DFT results

| Compound | Space group | Method | Result |
|---|---|---|---|
| Nb2Ta3Se4 | Cm | r²SCAN | mean bond length at the Nb site for 7-fold coordination 2.798 Å; mean bond length at the Ta site for 7-fold coordination 2.720 Å |
| VNb3B4 | Cm | r²SCAN | mean bond length at the Nb site for 7-fold coordination 2.407 Å; mean bond length at the V site for 7-fold coordination 2.382 Å |